Calculated properties

When a surface Co atom (bonded to 9 Co, and to 2 Si of the adsorbate; 0.1 Å above the adsorbate-free surface's top heavy atom) beside intact adsorbed Si2H6 on clean (0001) surface of cobalt (adsorbed at a surface density of 1.19 × 10¹⁴ per cm²) is calculated with RPBE ΔSCF on r2SCAN+rVV10 geometries (remark: its lab check passed, but had no case like this; partly dissociated, with a bond stretched by over 18%; at best metastable, as a reacted form is lower; about the mean of a spin-split line), the XPS chemical shift of Co 2p3/2 from the substrate component is 0.06 eV.